Computed values

orthorhombic AgIn5 [Cmmm, no. 65], (100) in-plane biaxial strain of -1.6%; r2SCAN; distance from Ag to its farthest first-shell neighbor: 3.230 Å; strain component in the direction normal to (100): 2.147 %
triclinic Ag2Zn2AlGaSe6 [P1, no. 1], uniaxially strained by -1.5% along [010]; HSE06; distance from Ag to its farthest first-shell neighbor: 2.661 Å; mean transverse normal strain: 0.499 %